Task: estimate the PBEsol result for ZnZrF6 in P-31c.
Answer: volume 14.1 Å³ per atom

Task: estimate the r2SCAN result for Cu4ZnHgSn2Se6Te2 in Cm (uniaxially strained by -1.5% along [010]).
Answer: lattice constant a 11.79 Å, lattice constant b 8.167 Å, lattice constant c 8.347 Å, density 6.143 g/cm³, mean distance to the nearest neighbour 2.475 Å and shortest distance from Sn to its first shell of neighbours 2.570 Å

Task: estimate the HSE06 result for TaCo in P2_1/m.
Answer: density of states within about 0.2 eV of the Fermi level 0.237 states/eV per atom and mean Fermi velocity 3.308 10⁵ m/s

Q: What does HSE06 give for Zr4N2O5 in I4cm (ε_biax = +2% in the (110) plane, all other strains zero)?
A: The computed smallest direct gap is 3.755 eV.

Task: estimate the GAM result for Ag4WO5 in I4/m (-1% biaxial strain parallel to (001)).
Answer: computed band gap 0.46 eV

Q: What does PBEsol give for ScGaWO6 in P-31c?
A: The mean electron effective mass is 0.91 electron masses.

Task: estimate the r2SCAN result for Pb2YSbO6 in Fm-3m (remark: doubtful).
Answer: hole mass (harmonic mean over directions) 1.659 m_e

Task: estimate the PBEsol result for CrNbCN in P4/mmm.
Answer: net magnetic moment 0.00 μB per atom

Task: estimate the HSE06 result for HfTa6Nb2 in P-3m1.
Answer: density of states within about 0.2 eV of the Fermi level 1.002 states/eV per atom

Q: What does HSE06 give for MgHg2Se3 in Cc?
A: The computed smallest direct gap is 1.052 eV and the hole mass (harmonic mean over directions) is 0.241 m_e.

Q: What does DD-r2SCANH give for MnS6F2 in C2/m (ferromagnetic (110) planes stacked antiferromagnetically)?
A: The computed band gap is 2.99 eV.

Task: estimate the TPSSh result for Al7Sb5As2 in R3m.
Answer: computed band gap 1.23 eV

Task: estimate the HSE06 result for Mg4IrAuIn2 in P-6m2.
Answer: elastic constant C33 134.4 GPa, elastic constant C44 27.40 GPa, Poisson's ratio (Hill average) 0.318, longitudinal speed of sound in a polycrystal 4.126 km/s, transverse speed of sound in a polycrystal 2.133 km/s and elastic Debye temperature 261.7 K

Task: estimate the r2SCAN result for Mn23B6 in Fm-3m (at 1.5 GPa) (remark: doubtful).
Answer: volume 10.2 Å³ per atom

Task: estimate the MS2 result for ZnNbVO6 in Cm (remark: doubtful: it includes the strain energy of another functional's geometry).
Answer: formation energy -2.22 eV per atom

Q: What does SevenNet-0 (machine-learned potential) give for NbW7 in P4/mmm (uniaxially strained by +2.4% along [110])?
A: The energy relative to the unstrained cell is 3.615 meV/atom and the uniaxial stress, positive in tension is 2.953 GPa.